Within r2SCAN+U, MnScInF6 (P312, #149) is found to have a principal EFG component Vzz at the Mn site of 1.80 ×10²¹ V/m², a ηQ(Mn) of 0.00, a Mn quadrupolar coupling constant CQ (absolute value) of 14.4 MHz, a highest pure quadrupole resonance frequency of manganese of 4.31 MHz, a principal EFG component Vzz at the Sc site of 1.18 ×10²¹ V/m² and a ηQ(Sc) of 0.00.
Ba5BiAs2 (I4/mcm) was studied in r2SCAN+rVV10, where its mean atoms-in-molecules (AIM) basin volume for Ba equals 32.6 Å^3, its mean atoms-in-molecules (AIM) basin volume for Bi equals 64.7 Å^3 and its mean atoms-in-molecules (AIM) basin volume for As equals 42.1 Å^3.
Within DFT-r2SCAN, SrRh2Ge2 (I4/mmm) is found to have a shear modulus of elasticity of 59.6 GPa, a Young's modulus E of 147 GPa, a Poisson's ratio of 0.23, a crystallographic density Dx of 7.64 g cm⁻³, a K of 84.3 GPa and a universal anisotropy index A^U of 0.65.
Within r2SCAN+rVV10, FrNa2PS4 (I-42m, #121) is found to have an electron effective mass of 0.79 m0.
AgRuO3 (R-3, #148) was studied in DFT-r2SCAN, where its mean atoms-in-molecules (AIM) basin volume for Ag equals 17.2 Å^3, its mean atoms-in-molecules (AIM) basin volume for Ru equals 10.1 Å^3 and its mean atoms-in-molecules (AIM) basin volume for O equals 12.0 Å^3.
Within DFT-r2SCAN, SrMg2ZnIn (I4mm, #107) is found to have a width of the hyperbolic region of 0.00 eV and an avg. Im ε_inter for λ from 800 to 2500 nm of 17.
Within r2SCAN+U, Ti3O5 (Cmc21, #36) is found to have a mh* (∥ a) of 2.4 m0 and a c-axis hole effective mass of 8.7 m0.
LaZn4 (I4/mmm, #139) was studied in DFT-r2SCAN, where its distance between nearest zinc atoms equals 2.46 Å and its minimum lanthanum–zinc bond distance d_min equals 3.32 Å.
YRuAl (Pnma) was studied in DFT-r2SCAN, where its optical dielectric constant (real part, 633 nm) equals -1.8 and its imaginary part of the dielectric function at 633 nm equals 24.
Within DFT-r2SCAN, Ca2Au3Zn5 (P-4m2, #115) is found to have a principal EFG component Vzz at the Ca site of 2.00 ×10²¹ V/m², a ηQ(Ca) of 0.22, a Ca quadrupolar coupling constant CQ (absolute value) of 1.98 MHz and a highest pure quadrupole resonance frequency of calcium of 0.421 MHz.
Within r2SCAN+rVV10, ZnAu2(CN)8·8H2O (P-1) is found to have a principal EFG component Vzz at the Zn site of 1.82 ×10²¹ V/m², a ηQ(Zn) of 0.89, a Zn quadrupolar coupling constant CQ (absolute value) of 5.37 MHz and a highest pure quadrupole resonance frequency of zinc of 1.44 MHz.
Pu2Ni2Sn (P4/mbm, #127) was studied in DFT-r2SCAN, where its distance between nearest nickel atoms equals 2.52 Å, its minimum plutonium–nickel bond distance d_min equals 2.78 Å and its minimum nickel–tin bond distance d_min equals 2.92 Å.